First-principles data

InGa4P3As2 (space group R3m), +1.5% uniaxial strain along [11-20]; GGA-PBEsol; computed smallest direct gap: 0.613 eV
Ba2AgAuO4 (space group C2/m); CAM-B3LYP; computed smallest direct gap: 5.896 eV
NaScRuH6 (space group F-43m); GW (G0W0 from r2SCAN); computed smallest direct gap: 3.819 eV
YVO4 (space group I41/amd), -3% biaxial strain in the (001) plane; DD-r2SCANH; computed smallest direct gap: 5.479 eV [expt.: unstrained YVO4 (I41/amd): band gap 3.7 eV (host lattice of activated phosphor)]
KNaAsH (space group P3m1), on the lattice of KNaPH; vdW-DF2; computed smallest direct gap: 0.985 eV
C2FNO (space group P-1); HSE06+D3; computed smallest direct gap: 6.117 eV
cadmium sulphide (space group P4_2/mnm), -2.4% uniaxial strain along [110]; DD-r2SCANH+SOC; computed smallest direct gap: 2.806 eV [expt.: unstrained CdS (hexagonal, P63mc): band gap 2.42 eV]
Sn2Pb3Se6 (space group C2); HSE06 hybrid DFT; computed smallest direct gap: 0.869 eV
In2Al3As3P2 (space group R3m), -0.5% biaxial strain in the (0001) plane; HSE06 hybrid DFT; computed smallest direct gap: 2.212 eV
MgBi2HfO6 (space group R3), +4.5% shear strain between [11-20] and [0001]; GGA-PBEsol; computed smallest direct gap: 3.086 eV
BaCdO2 (space group P3_121); HSE06 hybrid DFT; computed smallest direct gap: 3.018 eV
TlSe-type thallium indium ditelluride, at 3 GPa; r2SCAN meta-GGA; computed smallest direct gap: 0.761 eV
InGa3As4 (space group R3m); CAM-B3LYP; computed smallest direct gap: 2.985 eV [expt.: In0.25Ga0.75As (alloy, F-43m): band gap 1.18 eV (film, strained on GaAs, optical measurement)]
hafnium titanate (space group P2_1/m); sX-LDA; computed smallest direct gap: 5.290 eV
Li2CaSe2 (space group P-3m1); r2SCAN meta-GGA; computed smallest direct gap: 4.141 eV
MgPb2SnS4 (space group C2/m); HISS+SOC; computed smallest direct gap: 1.032 eV
lithium indium sulfide (space group P-4m2); HSE06 hybrid DFT; computed smallest direct gap: 3.001 eV; hole effective mass (harmonic mean over directions): 0.638 m0 [expt.: LiInS2 (orthorhombic, Pna21): band gap 3.57 eV]
ZnSb2 (space group I4122); HSE06 hybrid DFT (remark: doubtful); computed smallest direct gap: 1.072 eV
ScAlTa2O8 (space group Cmmm); r2SCAN meta-GGA; computed smallest direct gap: 2.858 eV
Sr3Sc2O5Te (space group P4/mmm); r2SCANh; computed smallest direct gap: 3.452 eV; median energy of optical transitions: 7.428 eV
HgCdZn6Se8 (space group P-42m); HSE06 hybrid DFT; computed smallest direct gap: 1.801 eV
3R-silver aluminum oxide, +1% biaxial strain in the (0001) plane, other dimensions held; DD-RSH-CAM; computed smallest direct gap: 5.125 eV
Rh2O3(II)-type indium(III) oxide, -1.5% uniaxial strain along [010]; evGW0@PBEsol; computed smallest direct gap: 2.003 eV [expt.: unstrained In2O3 (cubic, Ia-3): band gap 2.8 eV]
KNaLiVTe4 (space group I-4); r2SCANh; computed smallest direct gap: 1.220 eV